DFT results

PdSeI2 in P-1 | optB86b-vdW | magnetic moment 0.0 μB/atom